Simulation summary

crystal & symmetry & functional & magnetic moment [μB/atom] \\
\hline
Ga2ZrO5 & Pbam & r2SCAN & 0.00 \\
NaCaFe$_2$Te$_4$ & P2/m & r2SCAN & 0.00 \\
Rb$_2$BaTe$_2$O$_8$ & R$\bar{3}$m & r2SCAN & 0.00 \\
Ba3SiO & Pnma & r²SCAN+rVV10 & 0.00 \\